Calculated properties

tetragonal Ca4Sr8Ba [I4/m], (100) surface, film thickness 22.1 Å
functional: r²SCAN+SOC
DOS near EF (about ±0.2 eV): 1.278 states/eV per atom

orthorhombic SnCuScSe2Te [Cmcm], (010) surface, film thickness 13.4 Å
functional: DFT-PBEsol
DOS near EF (about ±0.2 eV): 0.104 states/eV per atom